First-principles data

Formula & Space group & Method & Result \\
\hline
GaAu5Ag2 & Pbam & DFT-r2SCAN & mean interband ε2 from 800 to 2500 nm 45 \\
AlNi3YB & P6/mmm & DFT-r2SCAN & unscreened plasma energy of free electrons 4.41 eV; least unscreened plasma energy over polarisations 4.29 eV; lowest plasmon 15.71 eV; plasmonic quality −ε1/ε2 at 633 nm 0.14; sunlight absorbed by an opaque piece 46 %; daylight through a 10 nm film 38 % \\